DFT results

chalcopyrite copper gallium diselenide (+0.5% uniaxial deformation along [001]) was studied in PET-OMAD-S+D3(BJ) (machine-learned potential), where its lowest optical phonon frequency at Γ (imaginary shown as negative) equals 54.76 cm^-1.
Within SevenNet-l3i5 (machine-learned potential), praseodymium gold oxide (Pr2AuO4) (I4/mmm, #139) is found to have a lowest optical phonon frequency at Γ (imaginary shown as negative) of -93.58 cm^-1.